Simulation summary

CoV (No. 221)
functional: HSEsol
remark: without LO-TO splitting
top zone-centre optical mode: 263 cm⁻¹